Computed values

compound & system & theory & remark & stable charge state in the p-type limit (EF at the top of the 4H-SiC valence band) [e] & lowest-formation-energy charge state at the 4H-SiC conduction band minimum [e] \\
\hline
near-interface Al_Si in SiO2/4H-SiC (polar faces) & depth 5.9 Å in 4H-SiC from interface 1, Si-face (0001) 4H-SiC/SiO2, 4-fold C-coordinated site & HISS & one site in one model; shallow levels aren't counted & 0.00 & -1 \\